DFT (PBEsol) run on ordered AuAlS0.5Se1.5 in C2 finished: atomic volume = 22 Å³/atom
SevenNet-l3i5 (machine-learned potential) run on Cu2Co2PtNi in P4/mmm, under biaxial strain of +1% in the (001) plane finished: atomic volume = 12 Å³/atom
HSE06 hybrid DFT run on SrPbBr2Cl2 in P-4m2 finished: calculated electronic band gap = 3.8 eV
r2SCAN meta-GGA run on MoTaNb2W4 in C2/m finished: ⟨d_NN⟩ (Mo site, 8-fold coordination) = 2.766 Å
HSE06 hybrid DFT run on HfZn2Ge in P4/mmm finished: E_form = -0.3 eV atom⁻¹
r2SCAN meta-GGA run on MnCu in P4/mmm finished: atomic volume = 13 Å³/atom
MACE-MPA-0 (machine-learned potential) run on HfZrSbN in P-6m2 finished: G_H = 67.36 GPa, VRH-averaged elastic modulus E = 178.9 GPa, second-order elastic constant C11 = 230.6 GPa, second-order elastic constant C12 = 123.7 GPa, second-order elastic constant C13 = 146.5 GPa, second-order elastic constant C33 = 276.2 GPa
MS-PBEl run on LaIr2SiAs in I4mm finished: E_form = -0.9 eV atom⁻¹
DFT (PBEsol) run on rhombohedral Ni3C finished: calculated electronic band gap = 0.0 eV
DFT-LDA run on Fe2Si in P-3m1, under biaxial strain of +0.5% in the (0001) plane finished: atomic volume = 10 Å³/atom
CHGNet 0.3.0 (machine-learned potential) run on ordered Sn0.25Si0.75 in Imm2, ε_[001] = +1.6%, uniaxial finished: wavenumber of the lowest-lying optical phonon at the Brillouin zone centre (negative if imaginary) = 33.06 1/cm
HSE06 hybrid DFT run on ordered Cd0.2Zn0.8Se0.2Te0.8 in R3m finished: calculated electronic band gap = 1.3 eV